| Compound | Space group | Case | Method | Density of states within about 0.2 eV of the Fermi level [states/eV per atom] |
|---|---|---|---|---|
| Ba4SrZn5 | P4/mmm | (110) surface, 11.2 Å film | r2SCAN+SOC | 0.933 |